Computed values

[LAK on r²SCAN geometries] amorphous Ga-Zn mixed oxide with a molar Ga-to-Zn ratio of 5:1, O atom (bonded to 2 Ga and 1 Zn at 1.88 to 2.02 Å), defect-free, melt-quenched sample 3 (remark: such values missed their lab check; a learned potential made the glass): ¹⁷O quadrupolar coupling constant C_Q = 5.72 MHz